Computed values

| crystal | case | theory | remark | base-10 logarithm of the reaction probability per incident gas molecule at 300 °C, if not blocked by the layer |
|---|---|---|---|---|
| the reaction Ru(CH2CHCHCH2)(CO)3* → Ru(CH2CHCHCH2)(CO)2* + CO* on Ru(0001) precovered with 1.9 CH2CHCHCH2 per nm² | 1.59 nm² cell | harmonic transition-state theory on r2SCAN+rVV10//rev-vdW-DF2 | the same calculation in rev-vdW-DF2 missed its lab check on clean surfaces' barriers; may be too fast, as any rise to the separated fragments isn't counted | 0.0 |